CsCl-type LiMg, at 3 GPa / PBE / a-axis length: 3.323 Å / density: 1.413 g/cc / mean nearest-neighbour (NN) spacing: 2.878 Å / shortest center-to-vertex distance in the Mg coordination polyhedron: 2.878 Å / first-shell Mg bond distance (max.): 2.878 Å / volume change: -9.225 %
CrTiNbN3 [P3m1, trigonal], -3% biaxial strain in the (0001) plane / PBEsol / cell volume per atom: 9 Å3/atom